Computed values

compound  space group  system  method  result  measured
CN2Ti3  P-3m1  biaxially strained by +1.6% in the (0001) plane  GGA-PBE  length of lattice vector a 3.074 Å; length of lattice vector c 7.341 Å; crystal density 5.077 g/cm3; mean nearest-neighbour (NN) spacing 2.143 Å; shortest Ti–neighbor distance in the first coordination shell 2.138 Å; maximum distance from Ti to its first-shell neighbors 2.181 Å  -
Cu9Mn3P7Pr2  Pm  -  GGA-PBE  length of lattice vector a 9.575 Å; b lattice parameter 3.859 Å; length of lattice vector c 9.583 Å; cell angle beta (conventional cell) 119.9 degrees  -
2H-CuGaO2  P63/mmc  -  GGA-PBE  length of lattice vector a 3.022 Å; length of lattice vector c 11.57 Å; crystal density 6.001 g/cm3; mean nearest-neighbour (NN) spacing 1.910 Å; shortest O–neighbor distance in the first coordination shell 1.873 Å; maximum distance from O to its first-shell neighbors 2.020 Å  CuGaO2 (R-3m): density = 6.034 g/cm³ (X-ray)
ordered Si2.5Ge0.5N4  Cc  -  GGA-PBE  length of lattice vector a 7.865 Å; b lattice parameter 13.67 Å; length of lattice vector c 5.719 Å; crystal density 3.512 g/cm3; mean nearest-neighbour (NN) spacing 1.747 Å; cell angle beta (conventional cell) 90.62 degrees  -